Calculated properties

Formula	Space group	Theory	Result
Th$_3$In$_2$C	Cmmm, orthorhombic	r2SCAN	E$_f$ -0.42 eV/atom
MgAlON	Pca21	HSE06	calculated bandgap 4.34 eV
K$_2$AuP	Cmcm, orthorhombic	HSE06	calculated direct gap E$_g$^dir 1.48 eV; calculated SOC-corrected band gap 1.40 eV; theoretical density 4.43 g/cm3; decomposition energy ΔE$_d$ (compound minus competing phases) -54 meV/atom
Sc$_4$Zn$_3$In	R$\bar{3}$m, rhombohedral	r2SCAN, with independent particles	film k at 365 nm 2.35; index of refraction of the film at 365 nm 2.15